Simulation summary

r²SCAN + Landauer transport predicts that Al at the Σ27 (115)[1-10] symmetric tilt grain boundary in fcc Cu (substituting for Cu, 1.0 solute atoms per nm²) (remark: this method missed its lab check on pure metals' clean boundaries; may depend on the cell's size; may not be converged; the boundary changed form in its last relaxation) has a solute-induced increase in specific grain boundary resistance of 0.012 fΩ m², a specific resistance (resistance × area) of 0.134 fΩ m², a mean probability of electron backscattering at the interface of 13.1 % and a Landauer G/A of 0.9811 ×10¹⁵ S/m².
r²SCAN + Landauer transport predicts that N at the Σ11 (332)[1-10] symmetric tilt grain boundary in bcc Mo (interstitial, 1.07 solute atoms per nm²) (remark: this method missed its lab check on pure metals' clean boundaries; may not be converged) has a solute-induced increase in specific grain boundary resistance of 0.019 fΩ m², a specific resistance (resistance × area) of 0.934 fΩ m², a mean probability of electron backscattering at the interface of 52.9 % and a Landauer G/A of 0.5667 ×10¹⁵ S/m².